[DFT-PBEsol] Na3AsSe4 (No. 217): elastic stiffness coefficient c44 = 5.05 GPa, ν_VRH = 0.360, longitudinal wave velocity of the polycrystalline aggregate = 2.870 km/s, polycrystalline transverse sound velocity = 1.344 km/s, Θ_D (elastic) = 155.7 K
[DFT-PBEsol] Ba2SrTi3O9 (Cmmm), at 5 GPa: effective mass of electrons = 0.55 m₀
[LDA (VWN)] SnNiPF (No. 123), at p = 4 GPa: net spin moment = 0.17 μB per atom
[hybrid DFT (HSE06)] K2HgTiTe4 (I-42m), -1.5% biaxial strain in the (001) plane: computed energy gap = 1.96 eV
[DFT-PBEsol] MgS (P63mc), -1.5% biaxial strain in the (0001) plane: effective mass of electrons = 0.25 m₀
[DFT-PBE] MnFeSe2 (P-3m1), -0.8% uniaxial strain along [0001] (remark: doubtful): average DOS within approximately ±0.2 eV of the Fermi level = 0.421 states/eV per atom, spin polarization near the Fermi level = 40.40 %
[DFT (LDA)] Ru5Mo3 (No. 155): computed energy gap = 0.00 eV
[DFT-PBEsol] SrInVO4 (No. 107), in the unit cell of SrInCrO4: computed energy gap = 0.00 eV
[hybrid DFT (HSE06)] PbZnSSe (No. 160): computed energy gap = 0.45 eV
[WC] γ-VH2 (Fm-3m): average DOS within approximately ±0.2 eV of the Fermi level = 0.457 states/eV per atom, mean carrier speed at the Fermi energy = 3.528 10⁵ m/s, arithmetic mean of the Voigt and Reuss shear moduli = 100.6 GPa, modulus of elasticity (Hill average) = 257.4 GPa, elastic stiffness coefficient c11 = 317.6 GPa, elastic stiffness coefficient c12 = 133.1 GPa
[PBE+D3(BJ)] Ta2WMoSe8 (No. 25): maximum distance from Ta to its first-shell neighbors = 2.589 Å
[HSE06@PBE] wurtzite MgTe, uniaxial strain ε = +0.8% along [0001]: computed smallest valence-to-conduction band gap at the same k-point = 3.100 eV; vs experiment: unstrained MgTe (β, wurtzite, P63mc): band gap 3.49 eV (direct)
[PET-MAD-S 1.6 (machine-learned potential)] NbMoTiVSi4 (No. 25), -2.4% isotropic strain within the (010) plane: atomic volume = 14.1 Å³ per atom
[GW (G0W0@PBE)] alpha-LiAlO2: computed smallest valence-to-conduction band gap at the same k-point = 9.820 eV
[DFT-PBEsol] NbAs (I41md), +1.2% uniaxial strain along [001] (remark: doubtful: the k-mesh, or the interpolation on it, may be too coarse): wavenumber of the lowest-lying optical phonon at the Brillouin zone centre (negative if imaginary) = 147.0 cm-1
[r2SCAN+D3(BJ)] SbOBr3 (C2/m): ρ = 4.970 g/cc, ⟨d_NN⟩ = 2.397 Å, a-axis lattice constant = 15.70 Å, length of lattice vector b = 3.823 Å, c = 9.483 Å, β (conventional cell) = 117.6 °
[MACE-MPA-0 (machine-learned potential)] SnZn2SeTe2 (No. 8): E_form = -0.38 eV atom⁻¹
[DFT-PBEsol] Zn7S4Se3 (No. 160), R3m-ordered, unlike-pair fraction 29%: atomic volume = 20.6 Å³ per atom
[r2SCAN+SOC] zinc-blende HgSe (F-43m), +1.5% biaxial strain in the (001) plane: strain energy = 1.418 meV/atom, mean in-plane stress σ_∥ (positive = tensile) = 0.527 GPa
[DFT-PBEsol] Sc3In2N5 (R-3m), +2.4% biaxial strain in the (0001) plane (remark: doubtful): strain energy = 17.62 meV/atom
[DFT-PBEsol] AlCNi3 (Pm-3m), +4.5% uniaxial strain along [110]: computed energy gap = 0.00 eV
[DFT-PBE] PtPdSn2 (No. 164): wavenumber of the lowest-lying optical phonon at the Brillouin zone centre (negative if imaginary) = 85.49 cm-1
[DFT (r2SCAN)] Ta2WMoS8 (No. 8), +0.8% isotropic strain within the (001) plane: average DOS within approximately ±0.4 eV of the Fermi level = 0.369 states/eV per atom
[DFT-PBEsol] Al3PAsSb (P3m1): computed energy gap = 0.41 eV
[PW91] ZnCu2 (I4/mmm), on the lattice of MgCu2 (remark: doubtful): mean carrier speed at the Fermi energy = 11.28 10⁵ m/s
[DFT-PBEsol] GaAlInN3 (P3m1) (remark: without LO-TO splitting): highest optical phonon frequency at Γ = 644 cm-1
[LAK] InGa3P2Sb2 (R3m) (remark: doubtful: it includes the strain energy of another functional's geometry): E_form = -0.34 eV atom⁻¹
[DFT-PBEsol] Mn3NiP (No. 123) (remark: not the ground state): ρ = 5.903 g/cc, ⟨d_NN⟩ = 2.243 Å, a-axis lattice constant = 4.170 Å, c = 4.117 Å, P-site bond length averaged over the 6 nearest neighbours = 2.076 Å
[DFT-PBEsol] MgHg3Se4 (No. 6): arithmetic mean of the Voigt and Reuss shear moduli = 13.44 GPa, modulus of elasticity (Hill average) = 36.98 GPa, ν_VRH = 0.376, longitudinal wave velocity of the polycrystalline aggregate = 3.130 km/s, polycrystalline transverse sound velocity = 1.395 km/s, Θ_D (elastic) = 153.7 K
[DFT (LDA)] BAlNP (No. 160): E_form = -0.97 eV atom⁻¹
[GFN1-xTB (tight binding)] HfTi3O8 (P2), +2% biaxial strain in the (001) plane: computed smallest valence-to-conduction band gap at the same k-point = 1.854 eV
[DFT-PBEsol] Ga2AlN3 (P3m1), +2.4% uniaxial strain along [0001]: wavenumber of the lowest-lying optical phonon at the Brillouin zone centre (negative if imaginary) = 120.9 cm-1, average ε_∞ = 5.489, long-wavelength refractive index n_∞ averaged over polarisation directions = 2.343, n_e − n_o = 0.030